monoclinic GaSc<sub>2</sub>SbSeTe<sub>5</sub> in Pm
functional: DFT (PBE)
mixing enthalpy with respect to Pm GaSb<sub>3</sub>SeTe<sub>5</sub> and Pm GaSc<sub>3</sub>SeTe<sub>5</sub>: -2.938 meV atom⁻¹